{"formula": "2H-niobium diselenide", "case": "-1% [11-20] uniaxial strain", "xc": "DFT (LDA)", "density of electronic states g(E) within roughly 0.2 eV on either side of the Fermi level [states/eV per atom]": 0.927, "strain energy per atom [meV/atom]": 0.878, "uniaxial stress (tension positive) [GPa]": -1.347}